First-principles data

amorphous InGaZnO₄ cooled from the melt at 3 K/ps, O atom (neighbours Zn at 1.96 Å (which has 4 O), Zn at 2.02 Å (4 O), Zn at 2.09 Å (4 O), In at 2.20 Å (6 O)), defect-free, quenched sample 7 | HSE06 ΔSCF on r²SCAN geometries (remark: not checked against measurements; a learned potential made the glass) | core-level O 1s binding-energy shift (relative to its element's mean in the defect-free film): -0.12 eV